Computed values

transition-state theory on r2SCAN+rVV10 gives tricarbonyl(trimethylenemethane)ruthenium adsorbed on a full inhibitor layer of CF3COOH (bound by CF3COOH → C2O2F3* + ½ H2; 5.6 per nm²), less one molecule per cell, on clean TiN(100) (1.78 nm² cell) (remark: not checked against measurements; its electronic state is in doubt; with estimated vibrations) a k_B T² d ln k_des/dT for molecular desorption at 250 °C of 0.58 eV, a log10 of the attempt frequency for molecular desorption in s⁻¹ at 250 °C of 17.6, a log10[k_des,mol (s⁻¹)] at 150 °C of 10.6, a log10[k_des,mol (s⁻¹)] at 250 °C of 12.0 and a log10[k_des,mol (s⁻¹)] at 350 °C of 12.9.
ωB97M-V/C-PCM//B3LYP-D4 gives the aqueous cleavage of the Si-N bond of Si(NH2)3-NHSi(CH3)3 (a cluster model of SiCN) by HF with H3O⁺ (3 further explicit waters, etchant at 1 mol/L, its parts already together, an alternative to the lowest path found, associative path) (remark: this method missed its lab check; ωB97M-V's Si-N barriers are far below those from measured etch rates) a free energy of activation ΔG_act (25 °C, max. rise from reactants or any prior minimum) of 54.1 kJ/mol.
LDA on r2SCAN+rVV10 geometries gives a protonic defect bonded to O at the (010) 180° domain wall of ferroelectric orthorhombic HfO₂ (space group Pca2₁) (with the tetragonal pattern reversed and the polar layers in register, which is locally Pbca, charge +1, defect at (0.25, 0.25, 0.25) of the non-polar parent's cell, 4-fold O site, one defect per 53 Å² of wall) (remark: not checked against measurements; the proton changes its anion as the wall passes; a lower form on the path isn't counted; uncorrected for its images' field, which can attract the wall) a defect binding energy at the domain wall, where positive values favour binding of 0.277 eV.
DFT-r2SCAN predicts that Ga_{As} in CuAu-I ordered InGaAs₂ (net spin 0 μB at charge 0 and 1 μB at charge -1) (remark: one charge would lose its carrier to a band) has a total mass-weighted distortion ΔQ (0/-1) of 3.93 amu^½ Å and a largest atomic displacement between the 0 and -1 charge states of 0.14 Å.
r2SCAN-D4//ωB97X-D3(BJ) gives the gas-phase oxidative addition Ir(CH2CHCH2)(CO)3 + SiH2Cl2 → Ir(CH2CHCH2)(SiH2Cl)Cl(CO)3 (remark: the same calculation in ωB97M-V missed its lab check on activation energies) an activation enthalpy at 298 K relative to the separated reactants on the singlet surface of 112.9 kJ/mol.
r2SCAN+rVV10 gives the reaction Si-H + CH3OH → Si-OCH3 + H2 of one molecule with one Si-H bond in hydrogenated amorphous silicon carbonitride (SiCN:H) with 39% H (modelled as Si36N22C28H54) (at one 1.49 Å bond picked as typical, with the attacked Si bonded to 2 H and 2 C, and the leaving H to 1 Si) (remark: this method missed its lab check on reaction energies; the glass is a bond-switching model) an E(reacted glass) + E(gas-phase by-product) − E(pristine glass) − E(gas-phase reactant) of -1.00 eV.
PBE0-D3(BJ)//ωB97X-D3(BJ) gives the gas-phase dissociative ionization e⁻ + Ge(NMe2)2 → Ge(NMe2)⁺ + NMe2 + 2 e⁻ (remark: not checked against measurements) a reaction threshold energy from thermochemistry at 0 K of 9.27 eV.
rev-vdW-DF2 predicts that AlH3(N(CH3)3) adsorbed on Al/Ni-terminated NiAl(110) precovered with 2.4 acac per nm² (1.64 nm² cell, acac: acetylacetonate) has a longest intra-adsorbate Al-H bond length of 1.81 Å.
optB88-vdW//rev-vdW-DF2 gives the reaction MoO₂Cl₂* + H* → MoO₂Cl* + HCl* on Mo(110) precovered with 5.3 H per nm² (1.12 nm² cell) (remark: the same calculation in rev-vdW-DF2 missed its lab check on clean surfaces' barriers; only an estimate, as no saddle converged; the clean surface's value is doubtful) a TS energy shift, covered minus clean surface, gas-referenced of 0.37 eV.
r2SCAN molecular dynamics predicts that one impact of a neutral 14.3 eV Xe atom on clean (111)-oriented platinum surface (incident at 45° from the normal, on a line that passes 1.61 Å from Pt at the top and 1.20 Å from Pt at the top, slab at 0 K) (remark: not checked against measurements; one trajectory, not a mean) has a kinetic energy of the reflected xenon atom of 8.03 eV, an energy ratio E_1/E_0 of the scattered Xe projectile of 56.1 %, an exit angle of the scattered Xe from the surface normal of 53 ° and a θ_scat of reflected Xe (measured from the incident direction) of 82 °.
LAK on r2SCAN geometries gives an O atom (bonded to 1 In and 3 Zn; 3.02 Å from the defect) at interstitial H (charge -1; as H on metal; nearest metals Zn at 1.6 Å, Zn at 1.8 Å, Zn at 2.3 Å, Zn at 3.1 Å and In at 3.3 Å) in In-Zn-O in the amorphous phase (In:Zn at. ratio 1:2) (remark: such values missed their lab check; a learned potential made the glass; usually not the lowest form at this charge; includes a lasting rearrangement of the glass) a C_Q(¹⁷O) of -1.45 MHz.
optB88-vdW//r2SCAN+rVV10 gives the reaction MoOF4 → MoOF3* + F* at a full inhibitor layer of acetic acid (bound by AcOH + NH2* → C2H3O2* + NH3; 4.3 per nm²), less one molecule per cell, on amorphous Si₃N₄ with surface densities of 4.3 NH₂ and 4.3 NH per nm² (1.16 nm² cell) (remark: not checked against measurements; from a constrained structure, not a true saddle; its edge-sharing tetrahedra may be unusually reactive; one patch of a glass that a learned potential made; the slab has a lower form; the true top may be higher) a transition-state energy referenced to the reactants at infinite separation of -0.27 eV, an activation energy E_a referenced to the adsorbed state of 0.97 eV and a shift of the transition-state energy by the inhibitor, inhibited less uninhibited surface, each at its best site of 0.16 eV.
PBEsol ΔSCF on HSE06 geometries predicts that a Si atom (bonded to 3 Si at 2.39 to 2.44 Å; 0.0 Å from the defect's centre; 0.2 Å into the Si from the Si/SiO2 interface at the channel's upper face) at a Si dangling bond (backed by three Si) (charge -1; 0.2 Å into the Si from the Si/SiO2 interface at the channel's upper face) in a stack of HfO₂-on-SiO₂ dielectric stack on the (001) surface of silicon (remark: atoms' shifts narrowly missed their lab check; one small model of the interface; the frozen core made Si's shifts 12% too large in test molecules) has a Si 2p core-level shift relative to the mean binding energy inside defect-free Si of -1.04 eV, a Si 2p binding energy shift due to initial-state effects, relative to the line averaged over the silicon interior before the defect is introduced of -1.00 eV and a Si 2p BE shift due to core-hole screening, relative to the mean line inside the Si in the absence of the defect of -0.04 eV.
LAK + a wind-force scattering model predicts that the exchange of a solute Ir atom with a neighboring Ru vacancy in Ru (elemental ruthenium) [P6₃/mmc, No. 194] (2.64 Å jump with fractional vector 0.33, 0.67, 0.5) (remark: the same calculation in r2SCAN missed its lab check; its sign is often wrong in transition metals) has a K (= Z*_w·ρ, j ∥ jump direction, negative along the electron flow) of 102 μΩ-cm.
HSE06 on r2SCAN geometries gives an O atom (bonded to 4 In; 3.61 Å from the defect) at an O vacancy (charge 0; the missing O was bonded to 3 In; nearest metals In at 1.8 Å, In at 1.8 Å, In at 3.0 Å, In at 3.2 Å and In at 3.5 Å) in amorphous mixed oxide of indium, gallium and zinc in the atomic proportions 10:1:1 (remark: such values missed their lab check; a learned potential made the glass) a C_Q(¹⁷O) of 3.32 MHz.
DFT-HSE06 predicts that Hf-site La in an o-phase Hf₀.₅Zr₀.₅O₂ capacitor with W(001) top and bottom electrodes (2.4 Å from the electrode's outer plane at interface 1, at a site bonded to 6 O, 7.5×10¹³ per cm²) (remark: one site in one model; includes another atom's leaving its site) has a Bader electron transfer from the defect to the electrode of -0.11 and a Bader charge on La of 1.97 e.
ωB97M-V//ωB97X-D3(BJ) gives an intermediate of the gas-phase ligand exchange Ru(EtCp)2 + Al(CH3)3 → Ru(EtCp)(CH3) + Al(EtCp)(CH3)2 (singlet, with both the old and the new bonds) (remark: not checked against measurements) a H(298 K) − ΣH(free reactants, 298 K) of 129.3 kJ/mol.
PBE0-D3(BJ)//ωB97X-D3(BJ) gives the gas-phase dissociative ionization e⁻ + BMe2(OiPr) → BMe2 + OiPr⁺ (rearranged) + 2 e⁻ (remark: not checked against measurements) a reaction threshold energy from thermochemistry at 0 K of 11.31 eV.
DFT-HSE06 gives Sc_{Si} in diamond cubic elemental silicon [Fd3̄m, No. 227] (in its lowest form at each charge) a ΔE_f (q = 0) at a hydrostatic volume change ΔV/V_0 = -1.5% of 111 meV, a ΔE_f (q = 0) at a hydrostatic volume change ΔV/V_0 = +1.5% of -120 meV, a strain-induced change in formation energy of the defect in charge state 0, most favourable orientation, (001) biaxial strain of -2% of 114 meV, a strain-induced change in formation energy of the defect in charge state 0, most favourable orientation, (001) biaxial strain of +2% of -248 meV, a formation enthalpy change of the defect in charge state 0 with uniaxial loading along [110] to -1% strain, preferred orientation of 27 meV and a formation enthalpy change of the defect in charge state 0 with uniaxial loading along [110] to +1% strain, preferred orientation of -57 meV.
r2SCAN+rVV10 on rescaled r2SCAN geometries gives O bound to a monovacancy in Ir (iridium) [Fm3̄m, No. 225] (remark: not checked against measurements) a log10 of the vacancy concentration per host atom required to trap 50% of the O at 100 °C of -29.6, a log10 of the vacancy concentration per host atom required to trap 50% of the O at 400 °C of -16.8 and a log10 of the vacancy concentration per host atom required to trap 50% of the O at 800 °C of -10.9.
optB88-vdW//rev-vdW-DF2 gives SiBr₃I on tetragonal WSi₂(112) with Si termination (remark: the same calculation in rev-vdW-DF2 missed its lab check; an adsorbate has partly split) an adsorption energy (negative values indicate binding) of -1.21 eV and a formation energy relative to HBr(g), SiH₄(g), HI(g) and H₂(g) of -4.20 eV.
RPBE ΔSCF on r2SCAN+rVV10 geometries gives a C atom (in CH3; bonded to 3 H, and to 3 Cu of the surface; one of 2 alike) of reacted InMe3 (split into CH3In (on Cu) and 2 × CH3 (on Cu)) on bare (111)-oriented copper surface (coverage 1.14 per nm²) (remark: not checked against measurements; other products may be lower) a shift in carbon 1s binding energy from that of carbon bonded to 3 H and In in trimethylindium vapour, on adding the work function of the surface without the adsorbate of -0.90 eV.
DFT-r2SCAN gives a Ga atom (bonded to 5 O; 3.86 Å from the defect) at interstitial H (charge -1; as H on metal; nearest metals In at 1.8 Å, Ga at 2.3 Å, Ga at 2.7 Å, Zn at 2.8 Å and Zn at 3.0 Å) in amorphous In-Ga-Zn oxide (In:Ga:Zn = 4:2:3) (remark: such values missed their lab check; a learned potential made the glass; usually not the lowest form at this charge) a ⁷¹Ga quadrupole coupling constant (C_Q) of 10.1 MHz and an asymmetry parameter η of the electric field gradient tensor of 0.76.
DFT-r2SCAN predicts that wurtzite-type GaN with scandium substituted on 16.7% of the cation sites ((0001) film at +1% biaxial strain, one quasi-random Ga40Sc8N48 cell) (remark: not checked against measurements) has a piezoelectrically stiffened longitudinal sound velocity along the c axis of 7.44 km s⁻¹.
DFT-r2SCAN predicts that a Ga atom (neighbours O at 1.83, 1.85, 1.85 and 1.86 Å; nearest metal Zn at 3.13 Å; 3.06 Å from the defect) at interstitial H (charge 0; as H on metal; nearest metals Zn at 1.7 Å, In at 2.1 Å, Ga at 2.7 Å, Zn at 2.8 Å and Ga at 3.0 Å) in amorphous InGaZnO4 (cooled at 270 K/ps) (remark: a learned potential made the glass; the structure isn't a minimum in HSE06; this form is never the stable one in HSE06) has a local s spin magnetization inside the PAW sphere of -0.001 electrons, a l = 1 projected spin population in the atom's PAW augmentation sphere of -0.003 electrons and a spin-up minus spin-down d occupation in the atom's PAW sphere of 0.001 electrons.
r2SCAN on r2SCAN+rVV10 geometries predicts that a surface O atom (bonded to H and Si, and to Hf of the adsorbate; 0.1 Å above the adsorbate-free surface's top heavy atom) beside the adsorbed product of the step Si-O-H* + HfCl4 → Si-O-HfCl3* + HCl (earlier: SiCl4 binds at O-H and loses Cl as HCl, then H2O replaces the grafted group's Cl with OH, releasing HCl (three times)) on α-cristobalite SiO₂ (101) with silanol number α_OH = 4.9 nm⁻² (single silanols) (coverage 0.61 per nm²) (remark: the product may have lower forms) has an atoms-in-molecules (AIM) charge on O in the ground state of -1.48 e and a q_Bader(O) with the core hole (hole charge included) of -1.05 e.
ωB97M-V/SMD//B3LYP-D4 gives F⁻-mediated splitting of Si(GeH₃)(OH)₂-GeH₃ (SiGe model cluster) at its Si–Ge bond under aqueous conditions (3 further explicit waters, etchant at 1 mol/L, associative path) (remark: this method missed its lab check) a product-complex free energy at 25 °C, referenced to the free reactants of -71.4 kJ/mol.
RPBE+D4 gives Ir self-diffusion along the coincidence interface of Ir(111) with two sheets of graphene (matched at 13:16 surface cells, rotated by 13.9°, graphene strained by -0.5% and -0.5%) (remark: the same calculation in r2SCAN missed its lab check; an idealized interface) an activation enthalpy of diffusion in the [1̄01] direction, including any defect formation enthalpy of 2.32 eV, an activation enthalpy of diffusion in the [12̄1] direction, including any defect formation enthalpy of 2.32 eV and an activation energy in the easiest direction minus the bulk value of -3.07 eV.
ωB97M-V//ωB97X-D3(BJ) gives gaseous Zr(NMe2)2 (name: bis(dimethylamido)zirconium) (remark: a ground state's spin is unsure; spin-contaminated; not a one-electron transition, so may not be a spectrum's first strong band) an energy change of the cation on relaxation from the neutral geometry of -0.19 eV.
r2SCAN with semicore states predicts that an O atom (bonded to 1 Ga and 2 Zn at 1.77 to 2.06 Å) in Ga-Zn-O in the amorphous phase (Ga:Zn at. ratio 1:1) (defect-free, quenched sample 2) (remark: such values missed their lab check; a learned potential made the glass) has a C_Q(¹⁷O) of -4.42 MHz.
r2SCAN-D4/SMD//B3LYP-D4 predicts that the aqueous reaction H2O2 + SiH2(OH)(SiH2SiH3) → H2O + SiH2(OH)(OSiH2SiH3) (undissociated molecules at 1 mol/L in pure water, no explicit solvent) (remark: checked against only a few measurements) has a free energy of reaction ΔG_r (T = 25 °C) of -510.6 kJ/mol.
DFT-PBEsol gives the rutile modification of TiO₂ ((001) film strained 50% of the way to the lattice of SnO2, space group I-4) (remark: not checked against measurements) an elastic strain energy relative to the stress-free state of 21.5 meV per formula unit, an average in-plane stress σ_avg (> 0 for tension) of 5.4 GPa and an applied biaxial strain (positive for tension) of 1.91 %.